Simulation summary

extra H2O (molecular or dissociated to form two hydroxyls) in amorphous InGaZnO$_{4}$, at a site beside a void where it rests at charge 0 as two hydroxyls, with O bonded to Ga at 1.87 Å, In at 2.23 Å, and O bonded to Zn at 1.99 Å, In at 2.12 Å
functional: DD-PBE0
remark: a learned potential made the glass; not checked against measurements, and a related check on crystals missed; one site in one model
energy of the dissociated state (two OH groups) relative to the molecular state: -0.21 eV